Computed values

missing oxygen atom in amorphous In-Ga-Zn oxide with In, Ga and Zn in the atomic ratio 3:1:2, 25 sampled sites that can trap electrons, Fermi level at the conduction band minimum by HSE06 (remark: a learned potential made the glass; not checked against measurements) → percentage of sites with q = +2 as the lowest-energy charge state 92 %, percentage of sites with q = 0 as the lowest-energy charge state 8 %
SiH3CH2CHCH2_ads → SiH2CH2CHCH2_ads + H_ads on silicon-terminated CoSi2(111) by harmonic transition-state theory on rev-vdW-DF2 (remark: this method missed its lab check on barriers) → log10(k_f/s⁻¹) at 200 °C 7.1, log10(k_f/s⁻¹) at 300 °C 7.9, log10(k_f/s⁻¹) at 400 °C 8.5, log10(k_rev/s⁻¹) at 300 °C, per site at unit coverages -0.1, log10 γ at 300 °C, γ = reaction probability per gas-surface collision -4.3
gas-phase electron–SbFBr2 collision process yielding the SbFBr⁺ fragment ion, a neutral Br atom and 2 free electrons by r²SCAN-D4//ωB97X-D3(BJ) (remark: not checked against measurements) → 0 K thermochemical limit for the reaction 11.30 eV
In-Ga-Zn oxide (amorphous, 10:1:1 metal atomic ratio), H atom (neighbours In at 1.94 Å (which has 5 O), In at 1.96 Å (4 O); nearest O at 2.55 and 2.65 Å) at an O vacancy holding one H (charge +1; as H on metal; the missing O was bonded to 3 In; nearest metals In at 1.9 Å, In at 2.2 Å, In at 2.8 Å, In at 3.3 Å and In at 3.6 Å) by HSE06 on r²SCAN geometries (remark: such values missed their lab check, which had only other elements; a learned potential made the glass) → ²H quadrupole coupling constant C_Q 0.055 MHz, EFG asymmetry parameter η 0.23